DFT results

Within r2SCAN+D4, O(Cl) (site 3 of 3) in Cl6 Cs5 Rb1 [P-3m1, #164] (1 out of 18) is found to have a calculated largest E_g near the Fermi energy of 2.518 eV and a calculated highest occupied to lowest unoccupied eigenvalue gap of 1.854 eV.

Within PBE+D3, a sheet of Mg2Sb2Se5S (remark: doubtful) is found to have an ionization potential (IP) of 5.95 eV.

Within LDA, the (100) surface of CoNiGeSi [P21] (13.7 Å film) is found to have a work function Φ of 4.86 eV.

wurtzite indium antimonide (10-10) (thickness t = 4.0 Å) was studied in r2SCAN, where its ionization potential (IP) equals 5.03 eV. Experiment gives InSb (F-43m) an ionisation energy of 4.8 eV (sum of gap and electron affinity).

Within PBE, v(O)× in α-beryllium sulfate (30 atoms per supercell) is found to have an average outward movement of the atoms coordinating the defect site of 0.056 Å and a max. displacement of host atoms of 0.274 Å.

Within PET-OMat-S (machine-learned potential), a 2D form of S2 Se5 Si2 Sn2 Te1 is found to have a mixing energy relative to isostructural SnSiSSe3 and SnSiSTe3 sheets of 13.91 meV/atom.

Within PBE, v(Pt)× (next to 4 Au and 8 Pt) in Au3 Pt5 [I4/mmm, #139] (Au-rich environment, 32 atoms per supercell) (remark: doubtful) is found to have an energy of formation of 1.39 eV.

Within PBE, Ni(Al) (next to 8 Al and 4 Ti) in Al1 Ga1 Ti1 [I-4m2, #119] (1 out of 8) is found to have a cell length a of 3.926 Å, a c-axis lattice parameter of 24.28 Å, an average distance from the dopant site to its 12 nearest neighbors of 2.763 Å and a change in cell volume per atom of -1.619 %.

Within r2SCAN, v(Be)× (site 3 of 3) in ordered Be5Hf0.5Zr0.5 [P6/mmm, #191] (36-atom simulation cell, with respect to the elemental phases) is found to have an energy of formation of 2.69 eV.

Within r2SCAN+D3(BJ), a 2D form of ordered InTe0.5Se0.5 [C2/m, #12] (2-layer) is found to have a cleaving energy of 0.37 J m-2.

A neutral I vacancy in SbTe2I [Pmma] (32-atom cell) was studied in r2SCAN+D3(BJ) (remark: doubtful), where its density of states within about 0.4 eV of the Fermi energy equals 0.356 states/eV per atom.

The (0001) facet of Al2S3 (aluminum sulfide) [R-3c, #167] (thickness t = 10.9 Å) was studied in HSE06, where its ionization potential (IP) equals 7.64 eV.